Simulation summary

compound; space group; case; functional; calculated band gap [eV]
rhombohedral CsBiSTe; R3m, rhombohedral; -; HSE06; 1.87
orthorhombic Fr5Br4I; Immm, orthorhombic; (1 0 0) slab, 5.2 Å slab; r2SCAN; 4.14